rev-vdW-DF2 predicts that a neutral Ta interstitial in MoTaS2Se2 [P-6m2] (24-atom cell) has a D(E) averaged from about 0.4 eV below to about 0.4 eV above EF of 0.289 states/eV per atom.
DFT (r2SCAN) gives In substituting for Si (site 2 of 2) in W2TiSi2C5 [R3m] (1 in 8) a D(E) averaged from about 0.4 eV below to about 0.4 eV above EF of 0.342 states/eV per atom.
DFT (PBEsol) gives substitutional zirconium on the niobium site (ZrNb) in Nb3Te4 [P63/m] (1/12 substitution) a D(E) averaged from about 0.4 eV below to about 0.4 eV above EF of 0.440 states/eV per atom.
hybrid DFT (HSE06) predicts that substitutional nitrogen on the oxygen site (NO) (next to 2 As and 1 Ru) in RuAsO4 [I41md] (1/16 substitution) has a D(E) averaged from about 0.4 eV below to about 0.4 eV above EF of 0.194 states/eV per atom.
v2-sregTM predicts that CsPdTe [C2/m] has a D(E) averaged from about 0.4 eV below to about 0.4 eV above EF of 0.414 states/eV per atom.
DFT (r2SCAN) predicts that Hf6InGaN [P3m1] has a D(E) averaged from about 0.4 eV below to about 0.4 eV above EF of 0.752 states/eV per atom and a formation energy referenced to the P-3m1 phases of Hf6In2N and Hf6Ga2N of 10.28 meV atom⁻¹.
DFT (r2SCAN) gives URe3O12 [Im-3m] a D(E) averaged from about 0.4 eV below to about 0.4 eV above EF of 0.347 states/eV per atom.
DFT (r2SCAN) predicts that a neutral missing carbon atom (VC) (next to 6 Nb) in Ti2WNb2C5 [R3m] (40-site supercell) has a D(E) averaged from about 0.4 eV below to about 0.4 eV above EF of 0.307 states/eV per atom.
DFT (PBEsol) predicts that a neutral Mg vacancy (next to 10 Mg and 2 Y) in Mg5Y [R32] (24-atom cell) has a D(E) averaged from about 0.4 eV below to about 0.4 eV above EF of 0.647 states/eV per atom.
HISS gives rock-salt ScS [Fm-3m] a D(E) averaged from about 0.4 eV below to about 0.4 eV above EF of 0.435 states/eV per atom.
r2SCAN+SOC predicts that a substitutional scandium atom (ScSb) in rhombohedral Sb [R-3m] (x_Sc = 1.85%) (remark: doubtful: the k-mesh, or the interpolation on it, may be too coarse) has a D(E) averaged from about 0.4 eV below to about 0.4 eV above EF of 0.170 states/eV per atom.
OFR2 predicts that ordered Ta0.875Nb0.125N [P-6m2] has a D(E) averaged from about 0.4 eV below to about 0.4 eV above EF of 0.174 states/eV per atom.